Simulation summary

Ta2O5 in Cmmm | MACE-MPA-0+D3(BJ) (machine-learned potential) | E − E(Pbam) -107.2 meV per atom
Zn2SiO4 in I-42d, no. 122 | rigid-ion Morse (force field) | E − E(Pbam) -160.4 meV per atom